- the gas-phase dissociation RhCp(CO)⁺ → RhCp + CO⁺: ωB97M-V//ωB97X-D3(BJ) (remark: not checked against measurements) E_diss at 0 K 9.17 eV
- AlN(0001) with 3/4 ML NH2 and 1/4 ML NH3 on the top-layer Al atoms, reaction Ru(C6H6)(chd) → Ru(C6H6)* + chd (Ru(C6H6)(chd) = (benzene)(1,3-cyclohexadiene)ruthenium), supercell area 1.00 nm², p_gas = 10 Pa: transition-state theory on HSE06-D3(BJ)//r2SCAN+rVV10 (remark: r2SCAN+rVV10 missed its lab check on sticking probabilities; a lower path may exist; a spin crossing wasn't calculated; the path was followed in a higher electronic state; the polar slab has an unscreened field) Arrhenius activation energy E_a with the adsorbed state as initial state, T = 250 °C 2.58 eV, log10 of the forward rate constant from the adsorbed state (s⁻¹) at 250 °C -10.3, log k_b (base 10, backward reaction, s⁻¹) at 250 °C 7.7, log10 of the reaction probability per surface collision at 250 °C -22.2
- the reaction Ru(C2H5)* + O* → Ru(C2H4)* + OH* on Ru(10-15): r2SCAN+rVV10//rev-vdW-DF2 (remark: the same calculation in rev-vdW-DF2 missed its lab check) ΔE‡ from the separately adsorbed reactants 1.48 eV
- β-Si3N4 (0001) with surface densities of 6.0 nm⁻² for NH2 and 6.0 nm⁻² for NH, Ge atom (bonded to 4 Cl, and to N of the surface) of intact adsorbed GeCl4, adsorbed at a surface density of 0.67 × 10¹⁴ per cm²: r2SCAN on r2SCAN+rVV10 geometries (remark: a bond of the surface opens) Bader charge on Ge in the ground state 1.98 e, Bader charge on Ge in the core-hole state, including the charge of the hole 1.99 e, Bader electrons gained by the adsorbate upon core-hole creation (overestimates the charge transfer) 0.27
- alpha-quartz GeO2 [P3121], point defect B_{Ge}, charge 0, spin 1/2, about C1 symmetry, nucleus: Ge with 4 O at 1.74 Å, 4.43 Å from the atom with the most spin: DD-PBE0 on HSE06 geometries ⁷³Ge NQCC (eQV_zz/h) 9.31 MHz, integrated spin magnetization in the atom's Voronoi volume 0.000 electrons
- the gas-phase dissociative ionization e⁻ + ZnEt2 → ZnEt⁺ + C2H5 + 2 e⁻: CCSD(T)//ωB97X-D3(BJ) (remark: not checked against measurements) thermochemical reaction threshold ΔE(0 K) 9.88 eV
- an O vacancy with added H near the interface of amorphous Al2O3 on amorphous InGaZnO4, 1.4 Å into the amorphous Al2O3 from interface 2: r2SCAN (remark: one site in one model; a nearby site is lower; a lower state of another sort isn't counted; a lower structure may be missing; the passivant doesn't stay bonded at the defect; includes a wider rearrangement of the stack; its depth differs with its charge; not checked against measurements) detachment energy of hydrogen as a free atom when the Fermi level lies at the valence band edge of amorphous InGaZnO4 4.21 eV, dissociation energy for release of a free H atom, E_F at midgap of a-InGaZnO4 3.45 eV, energy gain on capture of a free H atom (positive if bound), Fermi level at the a-InGaZnO4 conduction band minimum 2.70 eV
- D022 Al3Nb, TiAl3 prototype, Pearson symbol tI8: RPBE + Boltzmann transport (remark: the same calculation in r2SCAN missed its lab check) a-axis phonon-limited resistivity at 373 K 36.0 uOhm cm, ρ_ph along the c axis at 373 K 26.8 uOhm cm, orientationally averaged phonon-limited resistivity at 373 K 32.3 uOhm cm
- reactant complex of the gas-phase ligand exchange SiH3N(CH3)2 + Al(C2H5)3 → SiH2(CH2CH3)(N(CH3)2) + AlH(C2H5)2, singlet state: PW6B95-D3(BJ)//ωB97X-D3(BJ) (remark: not checked against measurements) ΔH_298 with respect to the isolated reactants -90.9 kJ/mol
- diamond cubic Si [Fd-3m], B on Si's site next to S on Si's site, charge 0, spin 1/2, about C3v symmetry, nucleus: S with 3 Si at 2.32 to 2.33 Å, part of the defect, 3.06 Å from the atom with the most spin: PBEsol on HSE06 geometries (remark: probably depends on the cell's size; the isotropic part lacks core polarization) isotropic ³³S hyperfine constant 135 MHz, dipolar part T of the ³³S hyperfine tensor (A∥ = A_iso + 2T) -0.09 MHz
- pristine Ir(111), surface Ir atom (bonded to 9 Ir, and to Cl and Al of the adsorbate; 0.1 Å above the adsorbate-free surface's top heavy atom) beside intact adsorbed AlMe2Cl, adsorbed at a surface density of 0.98 × 10¹⁴ per cm²: r2SCAN+rVV10 (remark: partly dissociated, with a bond stretched by over 18%) smallest bond length d(Ir–Ir) 2.70 Å, maximum Ir–Ir bond length 2.81 Å, substrate–adsorbate bond distance d(Ir–Cl) 2.48 Å, substrate–adsorbate bond distance d(Ir–Al) 2.94 Å
- single layer of SnS-type SnSe, at +4% strain along the armchair axis with the other axis held, uniform polarization reversal at fixed lattice, s is the path length over all atoms: r2SCAN+rVV10 (remark: not checked against measurements) armchair component of the metal polar displacement at path length s = 0.15 Å 0.39 Å, armchair component of the metal polar displacement at path length s = 0.33 Å 0.27 Å, armchair component of the metal polar displacement at path length s = 0.51 Å 0.14 Å, armchair component of the metal polar displacement at path length s = 0.73 Å 0.03 Å, armchair component of the metal polar displacement at path length s = 0.89 Å 0.00 Å